| Formula | Space group | Theory | Volume [Å³ per atom] |
|---|---|---|---|
| orthorhombic Ga2In3AsSb4 | Imm2, #44 | PBEsol | 30.8 |
| Ba6Au3Sb2As | Immm | optB88-vdW | 34.9 |
| rhombohedral InAl3Cd2O8 | R-3m, #166 | PBEsol | 11.2 |
| monoclinic Mo9W2 | C2/m, #12 | PBEsol | 15.4 |
| monoclinic WVO5 | C2/c, #15 | r²SCAN | 14.2 |
| cubic InNi4Gd | F-43m, #216 | PBEsol | 14.1 |
| monoclinic BiAcKCsTe4 | P2/m, #10 | revPBE0 | 43.3 |
| rhombohedral Cr7Nb6 | R-3m, #166 | PBEsol | 14.3 |